r2SCAN run on Ni2AuSn2Sb2 in R-3m finished: average QTAIM atomic volume of Ni = 13.9 Å3, average QTAIM atomic volume of Au = 23.9 Å3, average QTAIM atomic volume of Sn = 21.1 Å3, average QTAIM atomic volume of Sb = 23.9 Å3
r2SCAN run on Pd8AgSn2 in Immm finished: average QTAIM atomic volume of Pd = 17.0 Å3, average QTAIM atomic volume of Ag = 15.4 Å3, average QTAIM atomic volume of Sn = 15.3 Å3
r2SCAN run on Zn2P2S7 in C2 finished: average QTAIM atomic volume of Zn = 13.2 Å3, average QTAIM atomic volume of P = 10.3 Å3, average QTAIM atomic volume of S = 27.4 Å3
r2SCAN run on BaGa in Pnma finished: average QTAIM atomic volume of Ba = 34.2 Å3, average QTAIM atomic volume of Ga = 35.9 Å3
r2SCAN run on ThMgGe2 in I4/mmm finished: average QTAIM atomic volume of Th = 23.9 Å3, average QTAIM atomic volume of Mg = 6.7 Å3, average QTAIM atomic volume of Ge = 30.2 Å3
r2SCAN run on SrPd5Te2 in Immm finished: average QTAIM atomic volume of Sr = 19.3 Å3, average QTAIM atomic volume of Pd = 19.6 Å3, average QTAIM atomic volume of Te = 23.6 Å3
r2SCAN run on Ca3Rh7Zn2 in R-3m finished: average QTAIM atomic volume of Ca = 12.9 Å3, average QTAIM atomic volume of Rh = 20.0 Å3, average QTAIM atomic volume of Zn = 13.4 Å3
r2SCAN run on Sc2ZnSi2 in C2/m finished: average QTAIM atomic volume of Sc = 11.8 Å3, average QTAIM atomic volume of Zn = 16.4 Å3, average QTAIM atomic volume of Si = 22.9 Å3
r²SCAN+U run on Fe2ZrF8 in C2/m finished: average QTAIM atomic volume of Fe = 10.1 Å3, average QTAIM atomic volume of Zr = 9.9 Å3, average QTAIM atomic volume of F = 14.6 Å3
r²SCAN+rVV10 run on C17H13NO3 in P-1 finished: average QTAIM atomic volume of C = 9.4 Å3, average QTAIM atomic volume of H = 6.4 Å3, average QTAIM atomic volume of O = 17.0 Å3, average QTAIM atomic volume of N = 11.4 Å3
r²SCAN+U run on Al2CrO5 in Cmcm finished: average QTAIM atomic volume of Al = 3.2 Å3, average QTAIM atomic volume of Cr = 7.1 Å3, average QTAIM atomic volume of O = 13.1 Å3
r2SCAN run on Nb6Sn5 in Immm finished: average QTAIM atomic volume of Nb = 17.2 Å3, average QTAIM atomic volume of Sn = 23.7 Å3
r2SCAN run on BiCu3Se4 in Pmn2_1 finished: average QTAIM atomic volume of Bi = 28.0 Å3, average QTAIM atomic volume of Cu = 14.9 Å3, average QTAIM atomic volume of Se = 28.5 Å3
r2SCAN run on SrPt2O4 in I4_1/a finished: average QTAIM atomic volume of Sr = 15.8 Å3, average QTAIM atomic volume of Pt = 15.4 Å3, average QTAIM atomic volume of O = 11.7 Å3
r²SCAN+rVV10 run on CsAsS in C2/m finished: average QTAIM atomic volume of Cs = 36.7 Å3, average QTAIM atomic volume of As = 28.1 Å3, average QTAIM atomic volume of S = 32.5 Å3
r2SCAN run on Sr2AmOsO6 in P2_1/c finished: average QTAIM atomic volume of Sr = 16.6 Å3, average QTAIM atomic volume of Am = 16.5 Å3, average QTAIM atomic volume of Os = 11.0 Å3, average QTAIM atomic volume of O = 13.6 Å3